DFT results

According to hybrid DFT (HSE06), the BGeLiO4(100) surface (space group No. 82) (film thickness 9.0 Å) has a computed minimum direct band gap of 5.270 eV.

At the PW91 level, a Zn_{Cu} center (6-fold site) in Cu2OTi4 (space group No. 216) (1/8 substitution) shows a DOS near EF (about ±0.4 eV) of 1.010 states/eV per atom.

According to DFT (LDA), a Mg_{Cu} center in Cu (space group No. 225) (1/27 substitution) (remark: doubtful) has a DOS near EF (about ±0.4 eV) of 0.273 states/eV per atom.

According to DFT (LDA), a nanosheet of SeTeV (space group No. 164) (1 ML) (remark: doubtful: it includes the strain energy of another functional's geometry) has a cleavage energy Ecl of 0.26 J m-2.